Calculated properties

At the r2SCAN with semicore states level, an O atom (bonded to 2 In and 2 Ga at 1.82 to 2.53 Å) in non-crystalline In-Ga oxide of metal composition In:Ga = 2:1 (defect-free, quenched sample 6) (remark: such values missed their lab check; a learned potential made the glass) shows a quadrupole coupling C_Q of ¹⁷O of -3.10 MHz.

At the RPBE//rev-vdW-DF2 level, CH3CH2I* → CH2CH2I* + H* on Ir(111) with 2.5 Me-amd per nm² (1.61 nm² cell, Me-amd: N,N'-dimethylacetamidinate) (remark: not checked against measurements) shows a reaction energy (each species adsorbed separately) of 0.10 eV.

According to HISS, a N interstitial defect (N_i) in HfZrO4 (hafnium zirconium oxide) in Pc (net spin 1 μB at charge +4 and 0 μB at charge +3, in a metastable form at charge +3) (remark: one charge is never the lowest (negative U); an unsure charge correction; such barriers missed their lab check, and real ones can be far lower) has a classical capture barrier from the configuration-coordinate curves (electron capture at charge +4) of 2.24 eV and a Marcus capture barrier (electron capture at charge +4) of 1.49 eV.

According to HISS, a Si dangling bond (backed by three Si) with added NH2 near the interface of SiO2 on Si0.75Ge0.25(001) strained to Si (0.8 Å into the Si0.75Ge0.25 from interface 2) (remark: one site in one model; the site was built around H, so may be tight; a lower structure may be missing; its depth differs with its charge; not checked against measurements) has a binding energy (positive if bound) relative to a free NH2 radical (charge 0 before and after) of 3.51 eV, a binding energy (positive if bound) relative to a free NH2 radical (Fermi level at the VBM of Si0.75Ge0.25) of 3.51 eV, a binding energy (positive if bound) relative to a free NH2 radical (Fermi level at mid-gap of Si0.75Ge0.25) of 3.51 eV and a binding energy (positive if bound) relative to a free NH2 radical (Fermi level at the CBM of Si0.75Ge0.25) of 3.34 eV.